copper (space group Fm$\bar{3}$m, no. 225), substitutional Ru-P pair (both on Cu sites), supercell of 108 sites, pair distance 4.43 Å, ideal sites 4.37 Å apart, 2 shared host neighbours | r2SCAN | relaxation volume difference ΔΩ$_{rel}$ (pair minus sum of isolated defects) -0.1 Å^3 | maximum displacement d$_{max}$ of the host atoms 0.04 Å | QTAIM atomic charge q(Ru) -0.25 e | minimum Ru-Cu distance 2.55 Å | off-center displacement of Ru 0.02 Å | QTAIM atomic charge q(P) -0.56 e